According to HSE06@PBE, Al₄As₂PSb (space group Pm) (-1% biaxial strain in the (001) plane) has a calculated bandgap energy of 1.12 eV.